Simulation summary

compound  case  theory  remark  result
otherwise hydrogen-covered silicon (001)-(2×1) surface  reaction SiH3Cl(g) → SiH3* + Cl* (dissociative adsorption) at the two atoms of one dimer (bare Si and bare Si), 2.36 nm² cell  HSE06-D3(BJ)//r2SCAN+rVV10 with a CCSD(T) cluster correction  not checked against measurements  binding energy before reaction (negative if bound) -0.48 eV; E(product) − E(separated reactants) -2.46 eV
SiO2(101) surface (α-cristobalite) bearing 4.9 OH/nm² as single silanols  reaction O-Hf(C5H5)(NMe2)2* + NH2 → O-Hf(C5H5)(NMe2)(NMeCH2)* + NH3 (hydrogen abstraction by a radical; following O-H* + HfCp(NMe2)3 → O-Hf(C5H5)(NMe2)2* + HNMe2; the grafted Hf is bonded to one O of the surface), 1.63 nm² cell  RPBE//r2SCAN+rVV10  not checked against measurements  binding energy before reaction (negative if bound) 0.02 eV; overall reaction energy, from separated reactants to separated products -0.86 eV; reaction energy ΔE, separated reactants → separated products, at the most favorable site found -0.92 eV; reaction energy from separated reactants to adsorbed products, before desorption -0.76 eV; desorption energy E_des (gaseous product) -0.10 eV